DFT results

Q: What does DFT-r2SCAN give for Cd2SnO4 (Pbam) (+2.4% biaxial strain in the (100) plane, other dimensions held)?
A: The wavenumber of the lowest-lying optical phonon at the Brillouin zone centre (negative if imaginary) is 68.02 1/cm.

Q: What does TM give for HfTiMoNi (P4mm)?
A: The heat of formation is -0.2 eV atom⁻¹.

Task: estimate the DFT-r2SCAN result for CsCl-type CoFe (-1.2% biaxial strain in the (110) plane).
Answer: calculated Eg 0.0 eV
As measured, unstrained CoFe (phase not stated) has a band gap of 0 eV (metallic, no gap).

Q: What does HSEsol give for SrCuGe (I4_1md)?
A: The cell volume per atom is 23 Å³/atom.

Q: What does DFT-HSE06 give for diamond (C) (-1.5% uniaxial strain along [110])?
A: The calculated smallest valence-to-conduction band gap at the same k-point is 6.699 eV.
When unstrained C (diamond, Fd-3m) is measured, the smallest direct gap is 7.02 eV (single crystal, 295 K, type IIb, optical).

Q: What does HISS give for Zr2AgAl3 (R-3m) (remark: without LO-TO splitting)?
A: The ω_max(Γ) is 461 1/cm.

Q: What does DFT-HSE06 give for ordered Ge0.625Si0.375 (R3m) (+2.4% uniaxial strain along [11-20], other dimensions held) (remark: without LO-TO splitting)?
A: The ω_max(Γ) is 411 1/cm.

Task: estimate the MACE-MPA-0 (machine-learned potential) result for ordered K0.5Li1.5O (Pn-3m) (remark: doubtful: the cell and its end members may not have kept one structure).
Answer: mixing enthalpy with respect to Fm-3m Li2O and Fm-3m K2O 427.6 meV atom⁻¹